Within LDA, the (010) surface of YHOS (space group P21/m) (5.8 Å film) is found to have an electron affinity of 2.51 eV.

CuCoS2 (space group R-3m) was studied in MACE-MPA-0 (machine-learned potential), where its K_0 equals 81 GPa.

A neutral P-on-In antisite in Pt4InP (space group P4/mmm) (24-atom cell, from the pure elements) was studied in PBEsol, where its formation energy equals 1.06 eV.

In experiments on MgGeP2 (sphalerite, F-43m), the band gap is 2.0 eV. Within B3PW91, chalcopyrite MgGeP2 is found to have a calculated width of the largest electronic gap close to E_F of 2.548 eV and a calculated ε(lowest unoccupied) − ε(highest occupied) of 2.548 eV.

The neutral Cu vacancy in Cu4CaSi3 (space group P4/mmm, tetragonal) (32-atom supercell) was studied in PBEsol, where its electronic DOS in a window of about ±0.4 eV centered on the Fermi energy equals 0.385 states/eV per atom.

Within HSE06, Ge on the Ni site in Ni2MgO4 (space group Cmcm, orthorhombic) (1 in every 12 substituted) is found to have an electronic DOS in a window of about ±0.4 eV centered on the Fermi energy of 0.016 states/eV per atom, a cell spin magnetic moment of 12 Bohr magnetons and a maximum atom-resolved spin moment of 1.633 Bohr magnetons.

Within SevenNet-l3i5 (machine-learned potential), In2ZnPdPt2Hf3 (space group Amm2, orthorhombic) is found to have a modulus of rigidity (Hill average) of 26.62 GPa, a VRH-averaged elastic modulus E of 74.95 GPa, a VRH Poisson's ratio of 0.408, a speed of sound (longitudinal, polycrystalline) of 3.617 km/s, a polycrystalline transverse sound velocity of 1.427 km/s and a Debye temperature Θ_D from the average sound velocity of 181.3 K.

Zn3Mg2S2O3 (space group P1, triclinic) was studied in r2SCAN+D3(BJ)-ATM, where its orientationally averaged effective hole mass (harmonic average) equals 0.804 m_0 and its ΔE_mix vs. C2 Mg2Zn3O5 and C2 Mg2Zn3S5 equals 59.23 meV atom⁻¹.